PBEsol run on PdAgC₂ (No. 194) finished: lowest zone-centre optic mode frequency (negative when imaginary) = 38.15 cm-1
r2SCAN run on CsYS₂ (No. 166) finished: lowest zone-centre optic mode frequency (negative when imaginary) = 62.31 cm-1, mean high-frequency relative permittivity = 4.565, polarization-averaged long-wavelength refractive index = 2.137, birefringence n_∥ − n_⊥ relative to the optic axis = -0.130